Simulation summary

Task: estimate the r²SCAN+rVV10 result for trigonal W₃Se₂S₄ (P3m1).
Answer: Δa/a (%) per 1% ΔV/V 0.10 and axial strain ε_c (%) at a volume strain of 1% 0.80

Task: estimate the DFT-r2SCAN result for YAB (YAl3(BO3)4) (R32) (remark: signs depend on the cell's orientation).
Answer: piezoelectric matrix element d11 (strain-charge form) -5.7 pC/N and piezoelectric matrix element d14 (strain-charge form) 8.2 pC/N

Task: estimate the HSE06 + SOC result for 1T-zirconium ditelluride (P3̄m1).
Answer: Seebeck tensor component S_aa at 300 K without doping -18 uV/K, Seebeck tensor component S_aa at 600 K without doping -33 uV/K, Seebeck tensor component S_aa at 900 K without doping -42 uV/K, intrinsic Seebeck coefficient along the c axis at 300 K -5 uV/K, intrinsic Seebeck coefficient along the c axis at 600 K 0 uV/K and intrinsic Seebeck coefficient along the c axis at 900 K 11 uV/K

Q: What does DFT-r2SCAN give for orthorhombic Cs₄Mg₃F₁₀ (Cmce)?
A: The maximum polar-mode LO frequency ω_LO is 544 cm-1.

Task: estimate the HSE06 + SOC result for K2CdPb (Cmcm).
Answer: intrinsic Seebeck coefficient along the c axis at 300 K -259 uV/K, intrinsic Seebeck coefficient along the c axis at 600 K -232 uV/K and intrinsic Seebeck coefficient along the c axis at 900 K -218 uV/K

Q: What does HSE06 + SOC give for conduction-band electrons in tetragonal Zr₃Pd₄Bi₄ (I4̄2m)?
A: The highest power factor normalised by the relaxation time at 300 K with a Seebeck coefficient of magnitude no less than 100 microvolts per K is 2.4 ×10¹⁰ W/(m K² s) and the highest power factor normalised by the relaxation time at 600 K with a Seebeck coefficient of magnitude no less than 100 microvolts per K is 35 ×10¹⁰ W/(m K² s).

Task: estimate the DFT-r2SCAN result for tetragonal Zn₂OS (I4̄2d) (at 300 K).
Answer: third- to second-order force ratio F_3/F_2 in percent at classical thermal displacements 21, Γ_4ph as a percentage of Γ_total for heat-carrying phonons 12 and tunnelling contribution as a percentage of thermal conductivity 1

Q: What does DFT-r2SCAN give for Li2CoSnS4 (Pc)?
A: The centroid of the Li-projected phonon DOS is 324 cm-1, the centroid of the Co-projected phonon DOS is 178 cm-1, the centroid of the Sn-projected phonon DOS is 144 cm-1 and the centroid of the S-projected phonon DOS is 237 cm-1.

Q: What does r²SCAN + SOC give for hole-type charge carriers in cubic Sc₃SnB (Pm3̄m) (remark: The undoped crystal's own electrons and holes change the coefficient by 10 μV/K or more up to 10²¹ per cm³ at 300 K, up to 10²¹ at 600 K and up to 10²¹ at 900 K, and the second set's often at heavier doping and lower temperature too. Those values hang on the overlap, and on giving electrons and holes the same relaxation time. r2SCAN can close a real gap. HSE06 gives these bands no gap)?
A: The S (900 K, doping 1e+18 cm⁻³) is 35 uV/K, the S (900 K, doping 1e+19 cm⁻³) is 35 uV/K, the S (900 K, doping 1e+20 cm⁻³) is 38 uV/K and the S (900 K, doping 1e+21 cm⁻³) is 55 uV/K.

Task: estimate the r²SCAN+U result for Ca2MnO4 (I41/acd).
Answer: root-mean-square displacement of calcium along the c axis at 298 K 0.067 angstrom, rms thermal displacement of Ca atoms normal to the c axis at 298 K 0.092 angstrom, root-mean-square displacement of manganese along the c axis at 298 K 0.058 angstrom, rms thermal displacement of Mn atoms normal to the c axis at 298 K 0.050 angstrom, root-mean-square displacement of oxygen along the c axis at 298 K 0.083 angstrom and rms thermal displacement of O atoms normal to the c axis at 298 K 0.084 angstrom

Q: What does DFT-r2SCAN give for cubic Li₂AgSb (F4̄3m)?
A: The orientationally averaged clamped-ion permittivity is 15.43.

Task: estimate the DFT-r2SCAN result for rhombohedral La₃YO₆ (R3̄) (at 300 K).
Answer: lattice thermal conductivity κ_L 7.3 W m⁻¹ K⁻¹, lattice thermal conductivity without isotope scattering 7.3 W m⁻¹ K⁻¹, phonon thermal conductivity κ_ph in grains of size 100 nm 3.9 W m⁻¹ K⁻¹, thermal diffusivity α (lattice only) 3.6 mm²/s, volumetric heat capacity at constant volume 2.02 MJ/(m³ K) and heat-capacity-weighted phonon–phonon linewidth in per cent of frequency 2.2

Q: What does DFT-r2SCAN give for hexagonal ZrPtAl (P6̄2c)?
A: The formation energy from the elements is -1.14 eV/atom.

Task: estimate the DFT-r2SCAN result for Hf(SO4)2 (Pnma) (at 300 K).
Answer: cutoff frequency for 50% of the phonon heat transport in 100 nm grains 66 cm-1 and cutoff frequency for 90% of the phonon heat transport in 100 nm grains 285 cm-1

Task: estimate the DFT-r2SCAN result for rhombohedral VFe₄AlSi₂ (R3̄m) (at 300 K).
Answer: ω at 50% κ_ph accumulation 200 cm-1 and ω at 90% κ_ph accumulation 304 cm-1

Q: What does DFT-r2SCAN give for orthorhombic MgZn₂O₃ (Imm2)?
A: The first-neighbor distance r(Mg–O) is 1.96 angstrom and the first-neighbor distance r(Zn–O) is 1.97 angstrom.

Q: What does DFT-r2SCAN give for cubic ordered Ga₀.₂₅Al₀.₇₅Sb (P4̄3m)?
A: The dE_g/dT due to thermal expansion at 300 K is -0.02 meV/K, the zero-point lattice expansion (ZPLE) contribution to the band gap ZPR is -9 meV and the thermal expansion contribution to the band gap renormalization at 300 K (including zero-point expansion) is -10 meV.

Q: What does DFT-r2SCAN give for orthorhombic indium titanate (Pnma)?
A: The RMS atomic displacement (O, a axis, 298 K) is 0.085 angstrom, the O rms displacement from equilibrium along b, ⟨u_b²⟩^(1/2), at 298 K is 0.075 angstrom and the root-mean-square displacement of oxygen along the c axis at 298 K is 0.080 angstrom.

Task: estimate the r²SCAN + SOC result for conduction-band electrons in monoclinic tin(II) phenylphosphonate (Cc).
Answer: (S²σ/τ)_max at T = 300 K 13 ×10¹⁰ W/(m K² s), (S²σ/τ)_max at T = 600 K 19 ×10¹⁰ W/(m K² s) and (S²σ/τ)_max at T = 900 K 18 ×10¹⁰ W/(m K² s)

Task: estimate the HSE06 + SOC result for hole-type charge carriers in orthorhombic Tl₂P₂S₆ (Immm).
Answer: (S²σ/τ)_max at T = 300 K 22 ×10¹⁰ W/(m K² s), (S²σ/τ)_max at T = 600 K 32 ×10¹⁰ W/(m K² s) and (S²σ/τ)_max at T = 900 K 35 ×10¹⁰ W/(m K² s)

Q: What does r²SCAN + SOC give for tetragonal AgGa₃As₂Se₂ (P4̄m2) (remark: The undoped crystal's own electrons and holes change the coefficient by 10 μV/K or more up to 10¹⁸ per cm³ at 600 K and up to 10¹⁹ at 900 K, and the second set's often at heavier doping and lower temperature too. Those values, of which some even have their sign reversed, hang on the gap, and on giving electrons and holes the same relaxation time. r2SCAN usually makes a gap too narrow. HSE06 gives these bands a gap of 0.87 eV)?
A: The Seebeck tensor component S_aa at 300 K without doping is -534 uV/K, the Seebeck tensor component S_aa at 600 K without doping is -265 uV/K, the Seebeck tensor component S_aa at 900 K without doping is -173 uV/K, the intrinsic Seebeck coefficient along the c axis at 300 K is -535 uV/K, the intrinsic Seebeck coefficient along the c axis at 600 K is -295 uV/K and the intrinsic Seebeck coefficient along the c axis at 900 K is -224 uV/K.

Q: What does DFT-r2SCAN give for Tb3ONSe2 (C2/m) (at 600 K)?
A: The lattice thermal conductivity (κ_l) along [100] is 1.7 W m⁻¹ K⁻¹, the lattice thermal conductivity along [010] is 3.1 W m⁻¹ K⁻¹ and the lattice thermal conductivity along the c axis is 1.5 W m⁻¹ K⁻¹.

Task: estimate the r²SCAN + SOC result for tetragonal CuHg₂BSe₄ (I4̄) (remark: The undoped crystal's own electrons and holes change the coefficient by 10 μV/K or more up to 10¹⁹ per cm³ at 300 K, up to 10²⁰ at 600 K and up to 10²⁰ at 900 K, and the second set's often at heavier doping and lower temperature too. Those values, of which some even have their sign reversed, hang on the gap, and on giving electrons and holes the same relaxation time. r2SCAN usually makes a gap too narrow).
Answer: S_undoped(300 K) with DOS scattering -37 uV/K, S_undoped(600 K) with DOS scattering -25 uV/K and S_undoped(900 K) with DOS scattering -19 uV/K

Task: estimate the DFT-r2SCAN result for β-K₂Hg₃Ge₂S₈.
Answer: powder SHG coefficient 9.49 pm/V, max. d_SHG (all polarizations parallel) 15.6 pm/V and Miller's rule coefficient Δ 0.138 pm/V